First-principles data

Ga2 Ge1 Po1 in No. 122 was studied in r²SCAN+rVV10, where its imaginary part of the interband dielectric function at 0.5 eV equals 2.4, its imaginary part of the interband dielectric function at 0.75 eV equals 2.6, its imaginary part of the interband dielectric function at 1 eV equals 3.0, its imaginary part of the interband dielectric function at 1.25 eV equals 3.9, its imaginary part of the interband dielectric function at 1.5 eV equals 11 and its imaginary part of the interband dielectric function at 2 eV equals 16.
Ca2Pt4ZnSn3 in P-4m2 was studied in DFT-r2SCAN, where its imaginary part of the interband dielectric function at 3 eV equals 7.4 and its imaginary part of the interband dielectric function at 5 eV equals 6.4.
Within DFT-r2SCAN, As2 Pd7 Sb2 Sn1 in No. 139 is found to have an imaginary part of the interband dielectric function at 3 eV of 9.1 and an imaginary part of the interband dielectric function at 5 eV of 5.0.
Within r²SCAN+rVV10, Bi2 Mg1 Sc1 in No. 160 is found to have an imaginary part of the interband dielectric function at 3 eV of 13 and an imaginary part of the interband dielectric function at 5 eV of 7.9.
Ba2 Ga3 Rh2 in No. 12 was studied in DFT-r2SCAN, where its imaginary part of the interband dielectric function at 0.5 eV equals 57, its imaginary part of the interband dielectric function at 0.75 eV equals 49, its imaginary part of the interband dielectric function at 1 eV equals 33, its imaginary part of the interband dielectric function at 1.25 eV equals 20, its imaginary part of the interband dielectric function at 1.5 eV equals 18 and its imaginary part of the interband dielectric function at 2 eV equals 14.
Ni5 Sc4 Sr1 in No. 123 was studied in DFT-r2SCAN, where its imaginary part of the interband dielectric function at 0.5 eV equals 57, its imaginary part of the interband dielectric function at 0.75 eV equals 53, its imaginary part of the interband dielectric function at 1 eV equals 30, its imaginary part of the interband dielectric function at 1.25 eV equals 14, its imaginary part of the interband dielectric function at 1.5 eV equals 11 and its imaginary part of the interband dielectric function at 2 eV equals 8.1.
Within DFT-r2SCAN, SrPd2Sb in R-3m is found to have an imaginary part of the interband dielectric function at 3 eV of 5.5 and an imaginary part of the interband dielectric function at 5 eV of 4.9.
Within DFT-r2SCAN, La3Ir2Ge4 in C2/m is found to have an imaginary part of the interband dielectric function at 0.5 eV of 50, an imaginary part of the interband dielectric function at 0.75 eV of 31, an imaginary part of the interband dielectric function at 1 eV of 26, an imaginary part of the interband dielectric function at 1.25 eV of 23, an imaginary part of the interband dielectric function at 1.5 eV of 17 and an imaginary part of the interband dielectric function at 2 eV of 12.